Computed values

Formula & Space group & Method & Remark & Result \\
\hline
BiOS & P1, No. 1 & r2SCAN+rVV10 & - & calculated direct gap E$_{g}$^dir 0.56 eV \\
CuGaAlPN$_{4}$ & I$\bar{4}$, No. 82 & r2SCAN & - & calculated E$_{gap}$ 1.6 eV \\
Ba$_{3}$Ru$_{2}$O$_{9}$ & R$\bar{3}$c, No. 167 & r2SCAN & - & magnetization M 0.3 μB per atom \\
NbO$_{2}$(CO$_{2}$) & R$\bar{3}$m, No. 166 & r2SCAN+rVV10 & the magnetic order is undecided & magnetization M 0.2 μB per atom \\